Compound, System, Functional, Remark, Result
"H/Ru(0001) (1 ML, fcc hollow)", "surface Ru atom (bonded to H and 12 Ru; 2.1 Å below the adsorbate-free surface's top heavy atom; one of 3 alike) beside adsorbed atomic S, adsorbate coverage of 0.99 per nm²", r²SCAN ΔSCF on r²SCAN+rVV10 geometries, -, "Ru 3d5/2 core-level binding energy (CLBE, Fermi-level reference, aligned to one measured peak) 280.06 eV; Ru 3d5/2 binding energy shift relative to the substrate peak 0.06 eV; initial-state Ru 3d5/2 chemical shift referenced to the substrate signal 0.08 eV; final-state term of ΔEB(Ru 3d5/2) relative to the substrate peak -0.02 eV"
pristine RuAl(110), "surface Ru atom (bonded to 6 Al and 4 Ru, and to 2 Cl of the adsorbate; 0.2 Å above the adsorbate-free surface's top heavy atom) beside reacted InCl3 (split into ClIn (on Ru) and 2 × Cl (on Al and Ru)), adsorbate coverage of 1.00 per nm²", r²SCAN ΔSCF on r²SCAN+rVV10 geometries, "its lab check passed, but had no case like this; its calibration, in a metal, may not carry over; other products may be lower", "Ru 3d5/2 core-level binding energy (CLBE, Fermi-level reference, aligned to one measured peak) 278.87 eV"